Computed values

According to HSE06 hybrid DFT, Cr substituting for Al (next to 8 Al and 4 Ti) in TiAl2 (I41/amd) (1 in 16) (remark: doubtful: it includes the strain energy of another functional's geometry) has a substitution energy E$_{sub}$ of 1.86 eV.
At the SOGGA level, barium substituting for potassium (8-fold site) in orthorhombic K$_{2}$As$_{3}$ (potassium arsenide) (Fmmm, no. 69) (site fraction 1/12) shows a substitution energy E$_{sub}$ of -0.85 eV.
At the DFT (PBEsol) level, magnesium substituting for silicon in C54 TiSi$_{2}$ (site fraction 1/24) shows a substitution energy E$_{sub}$ of 1.89 eV.
At the DFT (PBEsol) level, cadmium substituting for magnesium in orthorhombic intermetallic Mg$_{3}$La$_{4}$ (Cmmm, no. 65) (site fraction 1/12) shows a substitution energy E$_{sub}$ of -0.51 eV.
According to r2SCAN meta-GGA, nickel substituting for iron (site 2 of 2) in monoclinic RbKFe$_{2}$Se$_{4}$ (rubidium potassium iron selenide) (C2, no. 5) (site fraction 1/8) has a substitution energy E$_{sub}$ of 0.98 eV.
At the r2SCAN+D3(BJ) level, lithium substituting for magnesium in cubic intermetallic CaMgAg$_{4}$ (F-43m, no. 216) (site fraction 1/4) (remark: doubtful: it includes the strain energy of another functional's geometry) shows a substitution energy E$_{sub}$ of 0.00 eV.
At the HSE06 hybrid DFT level, yttrium substituting for platinum in cooperite (PtS) (site fraction 1/16) (remark: doubtful: it includes the strain energy of another functional's geometry) shows a substitution energy E$_{sub}$ of -2.10 eV.
At the AM05 level, iridium substituting for silicon in low cristobalite (SiO$_{2}$) (site fraction 1/8) (remark: doubtful: it includes the strain energy of another functional's geometry) shows a substitution energy E$_{sub}$ of 9.26 eV.
At the HSE06 hybrid DFT level, nitrogen substituting for oxygen in inverse perovskite Rb$_{3}$AuO (site fraction 1/7) shows a substitution energy E$_{sub}$ of 4.97 eV.
According to optB88-vdW, strontium substituting for barium (6-fold site) in monoclinic Ba$_{2}$TiO$_{4}$ (site fraction 1/8) (remark: doubtful: it includes the strain energy of another functional's geometry) has a substitution energy E$_{sub}$ of 0.09 eV.
According to rVV10, tellurium substituting for molybdenum in epsilon-MoO$_{3}$ (site fraction 1/8) has a substitution energy E$_{sub}$ of 6.11 eV.
At the r2SCAN+D3(BJ) level, P substituting for S (site 2 of 3) in Zn6S3Se2Te (Cm) (1 in 9) shows a substitution energy E$_{sub}$ of 2.22 eV.